[GAM] Pd4PtCo4 (I4/mmm, No. 139): density of states within about 0.2 eV of the Fermi energy = 0.865 states/eV per atom, spin polarisation of the electronic states near the Fermi level = -58.45 %, maximum spin magnetic moment on a single atom = 2.013 Bohr magnetons